Calculated properties

Calculations on the (001) surface of RuO2 (P42/mnm) (7.7 Å film) with DFT (PBE) yield a density of states within about 0.2 eV of the Fermi level of 0.485 states/eV per atom. Calculations on CoIrSb2Ti2 (P-4m2, no. 115) with PET-OMat-S (machine-learned potential) yield an energy of mixing from TiCoSb and TiIrSb in the F-43m structure of 14.49 meV/atom. With r2SCAN meta-GGA, we obtain for CCoMnTe (Pmn2_1, no. 31) a density of states within about 0.4 eV of the Fermi level of 0.410 states/eV per atom, a spin polarisation near the Fermi level of -9.20 % and a largest spin moment on one atom of 2.567 μB. Calculations on K2NbO6Ta (Fm-3m, no. 225) with SevenNet-0+D3(BJ) (machine-learned potential) (remark: doubtful: the cell and its end members may not have kept one structure) yield an energy of mixing from KTaO3 and KNbO3 in the Pm-3m structure of 1.013 meV/atom. With DFT (PBEsol), we obtain for the (001) facet of PdPtSe4 (P2_1/c, no. 14) (11.8 Å slab) an electron affinity of 4.5 eV. Calculations on a 2D slab of GeSb2SeTe3 (R3m, no. 160) (2L) with r2SCAN+rVV10 (remark: doubtful) yield an ionization potential of 5.2 eV. With PET-OMat-S+D3(BJ) (machine-learned potential), we obtain for a sheet of In2Te5 (Cmc21) (2 layers) a cleavage energy of 0.4 J/m2. Calculations on N_O (next to 1 Ti) in O6Pb2TiZr (P4mm, no. 99) (dopant: N, 16.7%) with DFT (PBEsol) yield a lattice constant a of 5.620 Å, a lattice constant c of 4.267 Å, a mean distance from the doped site to its nearest neighbour of 1.907 Å and a change in volume per atom of -0.439 %. With r2SCAN meta-GGA, we obtain for MgO4SiZn (Imma, no. 74) a hole mass (harmonic mean over directions) of 1.137 m_e. With DFT (PBEsol), we obtain for As substituting for Pb in Ga4PbSi (R3m) (1 in 4) a lattice constant a of 3.975 Å, a lattice constant c of 26.65 Å, a mean distance from the doped site to its 7 nearest neighbours of 2.716 Å and a change in volume per atom of -2.401 %. Calculations on the (111) facet of strontiofluorite (F2Sr) (6.8 Å slab) with HSE06@PBE yield a calculated band gap of 8.3 eV. With DFT (PBE), we obtain for the (11-20) facet of C2SiZr (R3m, no. 160) (9.9 Å slab) an electron affinity of 2.5 eV. With r2SCAN+D3(BJ), we obtain for Na8Ti3SnO12 (C2) an electron effective mass of 1.26 m_e. Calculations on a 2D slab of Ge2S5Sc2 with DFT (PBEsol) yield a lattice constant a of 3.729 Å and a height between the outermost atoms of 12.03 Å. With DFT-LDA, we obtain for a film, in (001) orientation, of O4SiZr (thickness ≈ 8 Å) an electron affinity of 3.7 eV. With PBE+D3(BJ), we obtain for the (110) facet of rock-salt ClLi (Fm-3m, no. 225) (3.6 Å slab) a surface energy of 0.4 J/m2. With DFT (PBE), we obtain for neutral V_Bi (7-fold site) in Bi3GaSc2 (P-6m2, no. 187) (24-atom host supercell, chemical potentials taken from the elemental phases) a formation energy of 0.9 eV. With r2SCANh, we obtain for As_S (site 5 of 5) in S7SeSn2Zr2 (Cm, no. 8) (1-in-14 replacement) (remark: doubtful: the step to a band edge, which was taken from another method's bands, may not hold here) a calculated widest gap near the Fermi level of 0.310 eV and a calculated gap between filled and empty levels of 0.310 eV. Calculations on the (100) facet of BaMg2Pb2 (P4/nmm, no. 129) (7.4 Å slab) with SevenNet-0 (machine-learned potential) yield a surface energy of 0.4 J/m2. With DFT (PBEsol), we obtain for the (001) surface of B33 ZrNi (Cmcm) (10.0 Å film) a mean distance to the nearest neighbour of 2.557 Å, a distance between the film's outermost nuclei of 7.877 Å and a shortest distance between two atoms of 2.529 Å. With PBE+D3, we obtain for the (010) facet of ordered Ge0.5Si0.5O2 (Cmmm, no. 65) (6.2 Å slab) (remark: doubtful: it includes the strain energy of another functional's geometry) a surface energy of 1.0 J/m2. With r2SCAN meta-GGA, we obtain for neutral In_Al in AlGa2InO6 (R3, no. 146) (40-atom supercell) a mean outward shift of the defect site's first shell of neighbours of 0.170 Å and a largest shift of a host atom of 0.229 Å. With r2SCAN meta-GGA, we obtain for MgZnCd2O4 (Amm2) a hole mass (harmonic mean over directions) of 0.552 m_e and an energy of mixing from MgZn3O4 and MgCd3O4 in the Amm2 structure of -0.384 meV/atom. With HSE06 hybrid DFT, we obtain for the (001) surface of In2WO6 (P42/mnm) (19.3 Å film) a calculated smallest direct gap of 2.684 eV.